{"formula": "PbFe2HfO6", "sg": "R32", "xc": "DFT-PBE", "remark": "not the ground state", "net magnetic moment [μB per atom]": 0.68}
{"formula": "Ti2Cl3I3", "sg": "Amm2, no. 38", "case": "+1% uniaxial strain along [100], other dimensions held", "xc": "optB88-vdW", "net magnetic moment [μB per atom]": 0.00}
{"formula": "Cu2FeF5 (copper iron fluoride)", "sg": "C2/c, no. 15", "xc": "DFT-r2SCAN", "net magnetic moment [μB per atom]": 0.62}
{"formula": "intermetallic MnCoSn", "sg": "P6_3/mmc, no. 194", "xc": "optB86b-vdW", "net magnetic moment [μB per atom]": 1.13, "measured": "saturation moment per atom 0.7 μB (Ni2In type)"}
{"formula": "WVSe4 (tungsten vanadium selenide)", "sg": "P-6m2, no. 187", "case": "-2.25% uniaxial strain along [1-100], other dimensions held", "xc": "PBE+D3(BJ)", "net magnetic moment [μB per atom]": 0.14}
{"formula": "Mn4SeTe3", "sg": "P4mm, no. 99", "xc": "DFT-PBE", "net magnetic moment [μB per atom]": 0.00}
{"formula": "CrPS4", "case": "freestanding sheet, -0.5% biaxial strain in its plane", "xc": "DFT-PBE", "net magnetic moment [μB per atom]": 0.50}
{"formula": "Cd2MnS3 (cadmium manganese sulfide)", "sg": "Imm2, no. 44", "case": "+2.25% uniaxial strain along [010], other dimensions held", "xc": "DFT-PBEsol", "net magnetic moment [μB per atom]": 0.83}
{"formula": "LaMnAu2", "sg": "P4/mmm", "case": "+1% biaxial strain in the (001) plane", "xc": "revPBE", "net magnetic moment [μB per atom]": 1.03}
{"formula": "intermetallic Co4Ni3Cu", "sg": "Pmmm, no. 47", "case": "at 2 GPa", "xc": "AM05", "net magnetic moment [μB per atom]": 1.03}
{"formula": "TiTaO4", "sg": "Cmmm", "xc": "rSCAN", "net magnetic moment [μB per atom]": 0.14}
{"formula": "Mo3ReS5Se3", "sg": "P3m1", "case": "+1.6% biaxial strain in the (0001) plane, other dimensions held", "xc": "DFT (LDA)", "net magnetic moment [μB per atom]": 0.00}
{"formula": "intermetallic Co4Al3Fe", "sg": "P4/mmm, no. 123", "xc": "DFT-r2SCAN", "net magnetic moment [μB per atom]": 0.73}
{"formula": "Rb2VPAs", "sg": "Immm, no. 71", "case": "at 4.5 GPa", "xc": "DFT-r2SCAN", "net magnetic moment [μB per atom]": 0.38}
{"formula": "CuAlCr2Te6 (copper aluminum chromium telluride)", "sg": "R3, no. 146", "xc": "DFT-PBEsol", "net magnetic moment [μB per atom]": 0.51}
{"formula": "intermetallic Ru3Co", "sg": "P-6m2, no. 187", "case": "+1% biaxial strain in the (0001) plane", "xc": "DFT-PBEsol", "remark": "doubtful", "net magnetic moment [μB per atom]": 0.00}
{"formula": "Fe3SSe2", "sg": "P63/mmc", "xc": "WC", "net magnetic moment [μB per atom]": 1.15}
{"formula": "TlFeSi2O6", "sg": "C222", "xc": "DFT-r2SCAN", "net magnetic moment [μB per atom]": 0.00}
{"formula": "FeZn5Te6 (iron zinc telluride)", "sg": "P3m1, no. 156", "xc": "DFT-PBE", "net magnetic moment [μB per atom]": 0.31}
{"formula": "Fe3Co2O5 (iron cobalt oxide)", "sg": "R-3m, no. 166", "case": "-0.5% uniaxial strain along [0001]", "xc": "DFT-PBEsol", "remark": "doubtful", "net magnetic moment [μB per atom]": 1.79}
{"formula": "RuNbO4 (ruthenium niobium oxide)", "sg": "Cmmm, no. 65", "case": "+2.4% biaxial strain in the (001) plane", "xc": "DFT (LDA)", "net magnetic moment [μB per atom]": 0.15}
{"formula": "CdMnO2 (cadmium manganese oxide)", "sg": "R-3m, no. 166", "xc": "DFT-PBEsol", "net magnetic moment [μB per atom]": 1.24}
{"formula": "K2AgMnF6 (potassium silver manganese fluoride)", "sg": "Fm-3m, no. 225", "case": "on the lattice of Rb2AgMnF6", "xc": "DFT-PBEsol", "net magnetic moment [μB per atom]": 0.40}
{"formula": "VPtTe4 (vanadium platinum telluride)", "sg": "P2/m, no. 10", "case": "+6.75% shear strain between [100] and [010]", "xc": "PBE+D3(BJ)", "net magnetic moment [μB per atom]": 0.27}
{"formula": "CrCo3Tl2Se4 (chromium cobalt thallium selenide)", "sg": "P-4m2, no. 115", "xc": "DFT (LDA)", "remark": "doubtful", "net magnetic moment [μB per atom]": 0.37}
{"formula": "KGd2CuSe4 (potassium gadolinium copper selenide)", "sg": "Cmcm, no. 63", "xc": "PBE+U", "net magnetic moment [μB per atom]": 0.00}
{"formula": "Li2MnSbO4", "sg": "Pmn2_1, no. 31", "xc": "PBE+U", "net magnetic moment [μB per atom]": 0.53}
{"formula": "RuCoPdNi", "sg": "Pmmm", "xc": "DFT-PBEsol", "net magnetic moment [μB per atom]": 0.99}
{"formula": "GdScO3 (gadolinium scandium oxide)", "sg": "Pnma, no. 62", "case": "+0.8% uniaxial strain along [010]", "xc": "DFT-r2SCAN", "net magnetic moment [μB per atom]": 1.40}
{"formula": "FeCoB2 (iron cobalt boride)", "sg": "P2_1/m, no. 11", "case": "-1.6% biaxial strain in the (001) plane", "xc": "DFT-PBE", "net magnetic moment [μB per atom]": 0.28}
{"formula": "Gd3Ni13C2 (gadolinium nickel carbide)", "sg": "P6/mmm, no. 191", "xc": "PBE+U", "net magnetic moment [μB per atom]": 1.06}
{"formula": "rock salt CrN", "xc": "DFT-r2SCAN", "remark": "not the ground state", "net magnetic moment [μB per atom]": 1.47}